DFT results

When the (311) MnRh3IrGa3 surface (space group Fd-3m, cubic) is calculated with r2SCAN, the surface formation energy is 2.1 J m⁻². When Sc3Te4 (space group I-43m) is calculated with r2SCAN, the formation energy from the elements is -1.4 eV per atom. When Ba2CaMoO6 (space group Fm-3m, cubic) is calculated with r2SCAN, the formation energy from the elements is -2.9 eV per atom. When Gd8AuGa7O24 (space group P-1, triclinic) is calculated with r2SCAN, the rigidity modulus is 76 GPa and the E-modulus is 199 GPa.